Simulation summary

Q: What does harmonic transition-state theory on r2SCAN+rVV10//rev-vdW-DF2 give for the reaction MoCp(CO)2(NO)* → Mo(cyclo[CCHCHCHCH])(CO)2(NO)* + H* on Mo(321) (remark: the same calculation in rev-vdW-DF2 missed its lab check on barriers; an adsorbate's ring lies on the surface, and has nearly left its metal; it probably has a faster way to split)?
A: The log10 k_b (s⁻¹ per site, unit coverages) at 300 °C is -4.9.

Task: estimate the optB88-vdW//rev-vdW-DF2 result for Ir(CH₂CHCH₂)₂* + O* -> Ir(CH₂CHCH₂)(CH₂CCH₂)* + OH* on Ir (111) (remark: the same calculation in rev-vdW-DF2 missed its lab check).
Answer: transition-state energy relative to the separately adsorbed reactants 1.23 eV